First-principles data

We ran rVV10 on ZrHf₃Se₅Te₃ (Cm) and found that its bulk modulus B_0 is 30 GPa. When Cs2CdGeSO3 (P1) is calculated with DFT (PBEsol), the mixing enthalpy with respect to I-4 Cs₂CdGeO₄ and I-4 Cs₂CdGeS₄ is 7.691 meV/atom. We ran WC on an AuPdSb₂(10-10) slab (P-3m1) (14.7 Å thick) (remark: doubtful: it includes the strain energy of another functional's geometry) and found that its surface energy σ is 0.66 J/m^2. When Sr substituting for La in CsRbLa2O4 (P-6m2) (1 in 8) is calculated with r2SCAN meta-GGA, the ΔE_sub is 3.94 eV. We ran BEEF-vdW on K substituting for Cs (K_Cs) in CsF₂ (I4/mmm) (20% K substitution) and found that its DOS near E_F (about ±0.4 eV) is 0.879 states/eV per atom. When neutral antisite Se on the Na sublattice (Se_Na) in NaPoSe₂ (I4₁/amd) (periodic cell with 32 atoms) is calculated with HSE06 hybrid DFT (remark: doubtful), the DOS near E_F (about ±0.4 eV) is 0.186 states/eV per atom. When a neutral missing Ti atom (v_Ti) (site 1 of 2) in Ti₄HfTe₁₀ (P-3m1) (periodic cell with 45 atoms) is calculated with rVV10, the DOS near E_F (about ±0.4 eV) is 0.584 states/eV per atom. When Pd₆MoMg (P4/mmm) is calculated with r2SCAN meta-GGA, the DOS near E_F (about ±0.4 eV) is 0.542 states/eV per atom.